Computed values

According to optB88-vdW//r²SCAN+rVV10, (cyclopentadienyl)tris(dimethylamido)zirconium adsorbed on a full inhibitor layer of butanethiol (bound by BuSH + OH* → C4H9S* + H2O; 3.3 per nm²) on amorphous HfO2 with 6.7 OH/nm² (1.19 nm² supercell) (remark: not checked against measurements; one patch of a glass that a learned potential made) has a ΔE_ads for the molecularly adsorbed state (negative = stable) of -1.10 eV.
According to rev-vdW-DF2//r²SCAN+rVV10, MoCl5 adsorbed on a full inhibitor layer of butanethiol (bound by BuSH → C4H9S* + ½ H2; 6.1 per nm²) on bare W(110) (1.48 nm² cell) (remark: not checked against measurements; the adsorbed precursor is ionized, so this holds only at about one per cell) has a ΔE_ads for the molecularly adsorbed state (negative = stable) of -1.31 eV.
At the HSE06-D3(BJ)//r²SCAN+rVV10 level, H2O adsorbed on a full inhibitor layer of (dimethylamino)dimethyl(octyl)silane (bound by SiMe2(nOct)(NMe2) + H* → SiC10H23* + C2H7N; 2.8 per nm²) on amorphous SiO2 with 4.1 OH/nm² (1.45 nm² supercell) (remark: r2SCAN+rVV10 missed its lab check on layers' densities and losses; one patch of a glass that a learned potential made; the reference surface relaxed to a lower form; the slab has a lower form) shows a ΔE_ads for the molecularly adsorbed state (negative = stable) of -0.31 eV.
According to rev-vdW-DF2//r²SCAN+rVV10, bis(cyclopentadienyl)dimethylhafnium adsorbed on a full inhibitor layer of aniline (bound by aniline → C6H6N* + ½ H2; 1.9 per nm²), less one molecule per cell, on bare Ru(0001) (1.57 nm² cell) (remark: not checked against measurements) has a ΔE_ads for the molecularly adsorbed state (negative = stable) of -1.32 eV.